At the r²SCAN level, K<sub>2</sub>CuCr<sub>2</sub>O<sub>8</sub>·2H<sub>2</sub>O (space group P-1) shows an E_above_hull of 0.0 meV per atom, a cohesive energy (E<sub>coh</sub>) of 4.24 eV atom⁻¹ and a crystal density of 2.96 g cm⁻³. At the r2SCAN+rVV10 level, Tl<sub>3</sub>LaY<sub>2</sub>Te<sub>6</sub> (space group C2/m) shows an average electron effective mass of 0.72 m_0. At the r²SCAN level, LaThVN<sub>4</sub> (space group Cmcm) shows a first-neighbor distance r(V–N) of 1.83 angstrom, a first-neighbor distance r(Th–N) of 2.28 angstrom and a first-neighbor distance r(La–N) of 2.59 angstrom. At the r²SCAN level, YCmO<sub>4</sub> (space group R-3m) shows a total moment μ<sub>tot</sub> of 5 μB per formula unit, a magnetisation μ<sub>0M</sub> of 0.75 T and a spin polarization at E<sub>F</sub> of 100 %. According to HSE06, Rb<sub>2</sub>LaYTe<sub>4</sub> (space group P2/m) has a computed smallest direct gap of 2.10 eV, a computed band gap with SOC of 1.78 eV and a computed minimum direct band gap with spin-orbit coupling of 1.80 eV. According to r²SCAN, Mg5InAl (space group P4/mmm) has an imaginary part of the interband dielectric function at 3 eV of 7.1 and an imaginary part of the interband dielectric function at 5 eV of 1.1. According to r2SCAN with spin–orbit coupling, Y4RuCl4 (space group C2/c) has a magnitude of the valence-band spin splitting of 0.00 meV, a spin-splitting coefficient α<sub>VB</sub> of 0.00 eV Å, a conduction-band spin splitting Δ<sub>c</sub> of 0.00 meV and a spin-splitting coefficient α<sub>CB</sub> of 0.00 eV Å. At the r²SCAN level, YPd<sub>2</sub>Zn<sub>10</sub> (space group Fmmm) shows an avg. Bader charge (Y) of 1.70 e, an avg. Bader charge (Pd) of -0.72 e and an avg. Bader charge (Zn) of -0.03 e. At the r²SCAN level, Y2RhIrAl (space group Imm2) shows a modulus of rigidity of 39.0 GPa, a Young's modulus of 106 GPa, a transverse contraction ratio of 0.35, a crystal density of 8.25 g cm⁻³, a K of 120 GPa and a universal anisotropy index (5G_V/G<sub>R</sub> + K<sub>V</sub>/K<sub>R</sub> − 6) of 1.4. According to r2SCAN shifted to the HSE06 gap, Na<sub>2</sub>PaNpO<sub>6</sub> (space group P2<sub>1</sub>/c) has an absorption threshold for vertical transitions at α = 1 μm⁻¹ of 3.14 eV, a computed blueshift of the absorption onset from the bandgap of 0.02 eV, an absorption threshold for vertical transitions at α = 10 μm⁻¹ of 5.21 eV, an α<sub>dir</sub>(589 nm) of 0.00 per μm and a limiting efficiency of a 0.5-micrometre-thick solar cell based on the direct absorption spectrum of 2.8 %. According to r2SCAN+rVV10, CsAgInBr<sub>6</sub> (space group C2) has an effective hole mass parallel to b of 18 m_0, a m* of holes at 10° from the normal to (100) of 30 m_0 and a hole effective mass at 10° from the c axis of 35 m_0. According to r2SCAN+rVV10, LaSb3Te6 (space group P21/m) has a Te 5s orbital occupancy per atom of 1.8, a tellurium 5s band centre (filled states only, valence band top at zero) of -11.03 eV, a Te 5p orbital occupancy per atom of 4.3 and a tellurium 5p band centre (filled states only, valence band top at zero) of -2.51 eV. According to r²SCAN, Er<sub>5</sub>Ni<sub>3</sub>Al<sub>3</sub>Ge<sub>4</sub> (space group Pmmn) (remark: metallic, and in good metals electrons carry most of the heat) has a K/G of 1.48, a P-wave velocity V<sub>P</sub> of 4.94 km s⁻¹, a shear wave velocity of 2.95 km s⁻¹, a Debye velocity of 3.26 km s⁻¹, a θ<sub>D</sub> of 371 K and a κ<sub>min</sub> of 0.88 W/(m·K). At the HSE06 level, C7H3Br2N (space group C2/m) shows a computed smallest direct gap of 4.18 eV and a computed band gap with SOC of 4.12 eV. According to r2SCAN+rVV10, Na<sub>2</sub>AgGdBr<sub>6</sub> (space group C2) has an avg. Bader charge (Na) of 0.87 e, an avg. Bader charge (Ag) of 0.52 e, an avg. Bader charge (Gd) of 2.01 e and an avg. Bader charge (Br) of -0.71 e. At the HSE06 level, Cs<sub>2</sub>CaThTe<sub>4</sub> (space group P2/m) shows a computed smallest direct gap of 1.94 eV, a computed band gap with SOC of 1.69 eV and a computed minimum direct band gap with spin-orbit coupling of 1.69 eV. At the r²SCAN level, Sc<sub>2</sub>AuGe<sub>2</sub> (space group P4/mbm) shows a N(E<sub>F</sub>) with SOC of 0.46 per eV per atom. According to r²SCAN, Mg<sub>4</sub>IrAg (space group C2/m) has a reflectance at 450 nm of 56 %, a reflectance at 550 nm of 54 %, a reflectance at 633 nm of 58 % and a reflectance at 650 nm of 59 %. According to r²SCAN, Hf3NbC4 (space group Cmmm) has an imaginary part of the interband dielectric function at 0.5 eV of 8.6, an imaginary part of the interband dielectric function at 0.75 eV of 8.0, an imaginary part of the interband dielectric function at 1 eV of 7.0, an imaginary part of the interband dielectric function at 1.25 eV of 6.4, an imaginary part of the interband dielectric function at 1.5 eV of 6.3 and an imaginary part of the interband dielectric function at 2 eV of 9.7. According to HSE06, K<sub>2</sub>YNpS<sub>4</sub> (space group P2/m) has a computed smallest direct gap of 1.50 eV. At the r²SCAN level, Zr<sub>3</sub>Zn<sub>4</sub>In<sub>2</sub> (space group C2/m) shows a V/N of 18.7 Å3/atom. According to r²SCAN, Ba<sub>3</sub>Ge<sub>2</sub>B<sub>6</sub>O<sub>16</sub> (space group P-1) has an average electron effective mass of 0.67 m_0. At the r2SCAN+U level, MgMnSnO4 (space group Imma) shows a spacing between the uppermost valence band and the next one of like spin of 0.05 eV. At the r2SCAN+U shifted to the HSE06 gap level, Magnéli phase V<sub>9</sub>O<sub>17</sub> shows a refractive index in the long-wavelength limit of 3.18, an ε<sub>∞</sub> of 10.1, an index of refraction at 589 nm of 2.55, a birefringence in the long-wavelength limit of 0.424, a Δn at 589 nm of 0.793 and an absorption threshold for vertical transitions at α = 1 μm⁻¹ of 1.07 eV.